Simulation summary

| Crystal | Symmetry | System | expt. | Theory | Remark | Result |
|---|---|---|---|---|---|---|
| TiSi3C4 | Cm | - | - | GGA-PBEsol | - | electronic density of states near the Fermi level (within about 0.2 eV) 0.212 states/eV per atom |
| fcc Pd | - | - | shear modulus = 44.1 GPa (polycrystal, 293 K), Young's modulus = 123 GPa (polycrystal, conventional grain size), C11 = 227.1 GPa (fcc, 298 K), C12 = 176.04 GPa (single crystal, 300 K) | TPSS | - | electronic density of states near the Fermi level (within about 0.2 eV) 2.122 states/eV per atom; Fermi-surface average of vF 2.881 10⁵ m/s; G_VRH 51.06 GPa; polycrystalline Young's modulus (Hill) 140.7 GPa; elastic tensor component C11 228.2 GPa; elastic tensor component C12 173.6 GPa |
| GaCuO2 | Cmc21 | - | - | rev-vdW-DF2 | doubtful | electronic density of states near the Fermi level (within about 0.2 eV) 0.137 states/eV per atom |
| WReO6 | P4/mmm | - | - | GGA-PBE | - | electronic density of states near the Fermi level (within about 0.2 eV) 0.165 states/eV per atom |
| AlB2-type NbB2 | P6/mmm | - | - | GGA-PBEsol | - | electronic density of states near the Fermi level (within about 0.2 eV) 0.340 states/eV per atom; Fermi-surface average of vF 8.233 10⁵ m/s |
| MoNbO5 | Amm2 | - | - | RPBE | - | electronic density of states near the Fermi level (within about 0.2 eV) 0.244 states/eV per atom; spin polarisation near the Fermi level 21.59 %; max. atomic spin moment ms 0.551 Bohr magnetons |
| face-centered cubic Pt | - | - | - | PBEsol+SOC | - | electronic density of states near the Fermi level (within about 0.2 eV) 1.649 states/eV per atom; Fermi-surface average of vF 3.877 10⁵ m/s |
| Ga5N2P2As | R3m | +2% uniaxial strain along [0001] | - | GGA-PBE | - | electronic density of states near the Fermi level (within about 0.2 eV) 0.057 states/eV per atom; total energy per atom referenced to zero strain 3.631 meV/atom; tension-positive uniaxial stress 3.393 GPa |
| L12 Ni3Cu | - | - | - | LDA | doubtful | electronic density of states near the Fermi level (within about 0.2 eV) 1.229 states/eV per atom; Fermi-surface average of vF 2.556 10⁵ m/s; spin polarisation near the Fermi level -45.66 % |
| TeMoO6 | P4/mmm | at 5 GPa | - | GGA-PBEsol | doubtful | electronic density of states near the Fermi level (within about 0.2 eV) 0.081 states/eV per atom |
| Cu3Ni | Pm-3m | - | - | LDA | - | electronic density of states near the Fermi level (within about 0.2 eV) 0.554 states/eV per atom; Fermi-surface average of vF 4.629 10⁵ m/s |
| hexagonal close-packed Al | - | relaxed from hcp | - | PW91 | - | electronic density of states near the Fermi level (within about 0.2 eV) 0.419 states/eV per atom; Fermi-surface average of vF 14.63 10⁵ m/s |